1. (100)-oriented monoclinic Pd8Al2Sb surface [C2/m], film thickness 13.2 Å: SevenNet-l3i5 (machine-learned potential) surface energy 1.52 J/m2
2. (110)-oriented cubic MnRuIrGe surface [F-43m], film thickness 6.3 Å: r2SCAN surface energy 1.88 J/m2
3. (001)-oriented monoclinic BaTiS4 surface [C2/c], film thickness 5.6 Å: HSE06 surface energy 0.19 J/m2
4. (11-20)-oriented hexagonal Ir3Co surface [P-6m2], film thickness 6.7 Å: PBEsol surface energy 3.30 J/m2